Computed values

transition-state theory on rev-vdW-DF2//r2SCAN+rVV10 gives the reaction Ru(tmm)(CO)3 → Ru(tmm)(CO)2* + CO* (Ru(tmm)(CO)3 = tricarbonyl(trimethylenemethane)ruthenium) at a full inhibitor layer of ethanol (bound by EtOH → C2H5O* + ½ H2; 5.7 per nm²), less one molecule per cell, on clean (0001) surface of ruthenium (1.57 nm² cell, gas at 10 Pa) (remark: not checked against measurements; from a constrained structure, not a true saddle; the inhibitors move aside, over an unknown barrier; the rate leaves out the wait in a deeper state, so may be far too fast; the top may be a constrained point on the way into the layer; with estimated vibrations) a log10[k(250 °C)/s⁻¹] for the adsorbed precursor state reacting of 5.0.